DFT results

AlPO4 [I-4] (at 4 GPa) was studied in GW (G₀W₀@PBEsol), where its calculated smallest direct gap equals 9.526 eV.